Q: What does PET-OMAD-S (machine-learned potential) give for Co$_{2}$PtNiAlSi (No. 24) ((100) plane strained biaxially by -0.5%) (remark: without LO-TO splitting)?
A: The highest phonon wavenumber at q = 0 (without LO–TO splitting) is 441 cm^-1.

Q: What does PET-OMAD-S (machine-learned potential) give for the titanium molybdenum aluminum carbide TiMo$_{5}$Al$_{2}$C$_{4}$ (No. 156)?
A: The C44 is 138.2 GPa, the Poisson's ratio (Hill) is 0.272, the polycrystalline longitudinal elastic wave velocity v$_{l}$ is 6.907 km/s, the transverse acoustic velocity v$_{T}$ in polycrystalline form is 3.866 km/s and the Θ$_{D}$ (elastic) is 557.5 K.

Q: What does PBEsol give for rock-salt GaTe (Fm-3m)?
A: The density of electronic states g(E) within roughly 0.2 eV on either side of the Fermi level is 0.386 states/eV per atom and the mean Fermi velocity ⟨v$_{F}$⟩ is 11.77 10⁵ m/s.

Task: estimate the PBEsol result for Ta$_{3}$NbN$_{4}$O$_{4}$ (No. 8).
Answer: average electronic part of the relative permittivity 7.917 and zero-frequency electronic refractive index (directional average) 2.814